DFT results

Within DFT-PBEsol, NbReS4 in P-3m1 (remark: doubtful: it includes the strain energy of another functional's geometry) is found to have a formation energy per atom of -0.7 eV/atom. Within rev-vdW-DF2, ordered Sn0.5Ge0.5Se in No. 31 (under biaxial strain of -1.5% in the (010) plane) is found to have a length of lattice vector a of 3.972 Å, a b-axis length of 11.36 Å, a c lattice constant of 4.386 Å, a crystal density of 5.861 g/cm^3, an average nearest-neighbor distance of 2.692 Å and a min. Sn–1NN distance of 2.796 Å. TaNBr in No. 164 was studied in PBE+D3(BJ), where its volume equals 17 A^3/atom. ordered Hf0.25Zr0.75O2 in No. 121 (under biaxial strain of -1.2% in the (001) plane) was studied in RPBE, where its calculated VBM–CBM gap equals 4.1 eV. ordered Zn0.5Hg0.5S0.5Te0.5 in No. 25 was studied in SCAN (remark: doubtful: it includes the strain energy of another functional's geometry), where its formation energy per atom equals -0.4 eV/atom. Within SevenNet-l3i5 (machine-learned potential), ordered Ba0.5Ca0.5ZrO3 in No. 25 is found to have a formation energy per atom of -3.2 eV/atom. Within PET-MAD-S 1.6+D3(BJ) (machine-learned potential), Li3BiSe3 in No. 161 is found to have a B0 of 26 GPa. A 2D slab of InScS3 was studied in DFT-PBEsol, where its valence band maximum below the vacuum level equals 6.5 eV. Within DFT-PBE, PtPdAu2 in No. 10 (uniaxial strain ∥ [001]: +1.5%) is found to have a length of lattice vector a of 4.956 Å, a b-axis length of 2.850 Å, a c lattice constant of 5.038 Å, a crystal density of 17.30 g/cm^3, an average nearest-neighbor distance of 2.850 Å and a min. Pt–1NN distance of 2.850 Å. Within DFT-PBE, CaAl2HfO6 in No. 44 (12 GPa) is found to have a length of lattice vector a of 5.149 Å, a b-axis length of 7.293 Å, a c lattice constant of 5.106 Å, a crystal density of 6.384 g/cm^3, an average nearest-neighbor distance of 1.915 Å and a min. Ca–1NN distance of 2.169 Å. Within DFT-PBEsol, HfMoO5 in No. 107 (7.5 GPa) is found to have a calculated minimum direct band gap of 1.077 eV. Within WC, ZnPbPAs in R3m (on the lattice of ZnSnPAs) is found to have a calculated VBM–CBM gap of 0.0 eV. Within SevenNet-0 (machine-learned potential), ordered TaGe0.5Si1.5 in No. 5 (remark: without LO-TO splitting) is found to have a highest-frequency Γ mode without LO–TO splitting of 310 cm^-1. Within DFT-PBEsol, ordered Cd0.25Zn0.75S0.75Se0.25 in No. 156 is found to have a second-order elastic constant C13 of 45.11 GPa, a second-order elastic constant C33 of 134.1 GPa and a second-order elastic constant C44 of 21.62 GPa. 4H-Au (uniaxial [0001] strain of +1.5%, laterally clamped) was studied in DFT-PBEsol (remark: doubtful: the k-mesh, or the interpolation on it, may be too coarse), where its electronic density of states near the Fermi level (within about 0.2 eV) equals 0.297 states/eV per atom. Within DFT-r2SCAN, AuCu3-type LaSn3 (remark: without LO-TO splitting) is found to have a highest-frequency Γ mode without LO–TO splitting of 141 cm^-1.